Simulation summary

| Compound | Space group | Method | Unscreened plasma energy of free electrons [eV] | Lowest plasmon [eV] | Plasmonic quality −ε1/ε2 at 633 nm | Sunlight absorbed by an opaque piece [%] | Daylight through a 10 nm film [%] | Mean interband ε2 from 800 to 2500 nm |
|---|---|---|---|---|---|---|---|---|
| CuIrMg$_2$ | Fm$\bar{3}$m, #225 | DFT-r2SCAN | 6.34 | 15.05 | 0.84 | 28 | 32 | 38 |